{"compound": "lanthanum nickel platinum oxide La₄Ni₃PtO₁₀", "space_group": "P1̄, No. 2", "system": "-1% (001) biaxial strain", "method": "SevenNet-l3i5 (machine-learned potential)", "average volume per atom [Å³ per atom]": 13.4}
{"compound": "Cu₂LuO₂ScSe₂", "space_group": "P4mm, No. 99", "system": "under 20 GPa", "method": "SevenNet-l3i5 (machine-learned potential)", "average volume per atom [Å³ per atom]": 13.4}